Computed values

DD-PBE0 on HSE06 geometries predicts that C on Al's site next to a vacancy of O in alpha-Al2O3 (R-3c) (charge 0, spin 1/2, about C1 symmetry, nucleus: Al with 5 O at 1.85 to 2.00 Å and 1 C at 2.23 Å, 2.23 Å from the atom with the most spin) (remark: this charge is never the stable one; the isotropic part lacks core polarization) has a ²⁷Al isotropic hyperfine coupling constant of 73.3 MHz and a ²⁷Al dipolar hyperfine coupling b (A∥ = a_iso + 2b) of 7.33 MHz.